Calculated properties

* trigonal SrMg2N2 (10-11)/hexagonal CdS (11-20) heterojunction: r2SCAN+rVV10 with HSE06 band edges VBM of SrMg2N2 relative to CdS 1.74 eV, CBM of SrMg2N2 relative to CdS 2.49 eV